Calculated properties

Zr₂Si (dizirconium silicide) (I4/mcm), r²SCAN geometry | DFT (r2SCAN) | product ρλ of resistivity and mean free path (constant mean free path, along a) 28.5 ×10⁻¹⁶ Ω m² | product ρλ of resistivity and mean free path (constant mean free path, along c) 11.7 ×10⁻¹⁶ Ω m² | product ρλ of resistivity and mean free path (constant mean free path, from the conductivity's mean over directions) 19.3 ×10⁻¹⁶ Ω m²
splitting of an adsorbed N₂ molecule into 2 N adatoms on F-precovered Mo(110), F coverage 10.7 nm⁻², A = 1.12 nm² | optB88-vdW//rev-vdW-DF2 (remark: the same calculation in rev-vdW-DF2 missed its lab check on clean surfaces' barriers; the layer has a lower arrangement that the search missed; the layer rearranges into a higher form than its reference, and a lower one may exist) | energy of the transition state less that on the clean surface, both relative to the gas 0.81 eV
bare TiN(100), O atom (bonded to C, and to Ti of the surface) of intact adsorbed acetone, coverage 0.86 per nm² | r²SCAN+rVV10 | bond length O-C 1.45 Å | bond length O-Ti (to the surface) 1.83 Å | height above the adsorbate-free surface's top heavy atom 1.9 Å
dissociation of adsorbed SiClCH₃ into adsorbed SiCH₃ and adsorbed Cl on the Si-terminated (021) surface of C49-TiSi₂ (indexed with a < c < b) | harmonic transition-state theory on optB88-vdW//rev-vdW-DF2 (remark: the same calculation in rev-vdW-DF2 missed its lab check on barriers) | log10 of the forward rate constant in s⁻¹ (200 °C) 9.5 | log10 of the forward rate constant in s⁻¹ (300 °C) 10.0 | log10 of the forward rate constant in s⁻¹ (400 °C) 10.4 | log10 of the backward rate constant in s⁻¹ (300 °C, per site at unit coverages) 5.4
amorphous Ga-Zn mixed oxide with a molar Ga-to-Zn ratio of 1:5, H atom (neighbours Zn at 1.62 Å (which has 3 O), Zn at 1.73 Å (3 O); nearest O at 2.53 and 2.77 Å) at interstitial H (charge -1; as H on metal; nearest metals Zn at 1.6 Å, Zn at 1.7 Å, Zn at 3.2 Å, Zn at 3.2 Å and Zn at 3.2 Å) | HSE06 on r²SCAN geometries (remark: such values missed their lab check, which had only other elements; a learned potential made the glass; usually not the lowest form at this charge) | quadrupole coupling C_Q of ²H 0.052 MHz | field-gradient asymmetry η 0.82
Ru(C5H7O2)3 adsorbed on Si-modified Ru(0001) (12.6 Si adatoms per nm²), 1.59 nm² cell, acac: acetylacetonate | r²SCAN+rVV10//rev-vdW-DF2 (remark: the same calculation in rev-vdW-DF2 missed its lab check on clean surfaces; the surface itself rearranges; an adsorbed state may be short-lived; the layer has a lower arrangement that the search missed; the search may have missed a lower arrangement of the layer) | adsorption energy (negative if bound) -0.98 eV
second intermediate in the aqueous cleavage of the Ge-O bond of Ge(OH)2F-OGe(OH)3 (a cluster model of GeO2) by acid hydrolysis with H3O⁺, 3 further explicit waters, etchant at 1 mol/L, associative path; at this point: adduct | B3LYP-D4/C-PCM | Ge-O distance (bond to the leaving group) 1.921 Å
VSi₂ (vanadium disilicide) (P6₂22), interstitial fluorine | LAK + defect scattering theory (remark: not checked against measurements; only the initial slope, as a whole at.% may add far less) | residual resistivity in the dilute limit (averaged over directions) 51.7 μΩ cm per at.%
two-atom system of uncharged Cl and Mo in free space, lowest electronic state found, classical scattering, repulsive part of the potential, vs. center-of-mass energy | scalar-relativistic r²SCAN (remark: not checked against measurements) | momentum-transfer cross section (at 100 eV) 3.93 Å² | momentum-transfer cross section (at 300 eV) 2.41 Å² | momentum-transfer cross section (at 1000 eV) 1.22 Å² | momentum-transfer cross section (at 3000 eV) 0.587 Å²
the aqueous cleavage of the Hf-O bond of Hf(OH)3-OHf(OH)3 (a cluster model of HfO2) by H2SO4, 3 further explicit waters, etchant at 1 mol/L, its parts already together, a path on which the metal first binds the new group | r²SCAN-D4/SMD//B3LYP-D4 (remark: this method missed its lab check; the metal has fewer neighbors than in many solids, so may react far more easily than its film; the metal may hold too few waters; ωB97M-V's barriers on metals are below measured ones; forms with a further bridge, which can be much lower, were left out) | Gibbs energy barrier at 25 °C (largest rise from the reactants or any minimum reached first) 52.3 kJ/mol | log10 of the Eyring rate per bond in s⁻¹ (25 °C, 1 mol/L of preassociated etchant) 3.6
a-Si₃N₄ surface bearing 4.3 NH₂ groups and 4.3 NH groups per nm², MoCl5 adsorbed on a full inhibitor layer of butylamine (bound by BuNH2 → C4H11N*; 1.7 per nm²), less one molecule per cell,, supercell area of 1.16 nm² | rev-vdW-DF2//r²SCAN+rVV10 (remark: not checked against measurements; a better pose may have been missed; one patch of a glass that a learned potential made; the slab has a lower form) | molecular adsorption energy (negative if bound) -1.75 eV
amorphous phase of In-Ga-Zn-O with 2:1:3 cation stoichiometry, O atom (bonded to 1 In and 3 Zn; 3.36 Å from the defect) at an O vacancy (charge +2; the missing O was bonded to 1 In and 2 Zn; nearest metals Zn at 2.2 Å, Zn at 2.3 Å, In at 2.4 Å, Zn at 3.1 Å and In at 3.1 Å) | HSE06 on r²SCAN geometries (remark: such values missed their lab check; a learned potential made the glass) | quadrupole coupling C_Q of ¹⁷O -1.90 MHz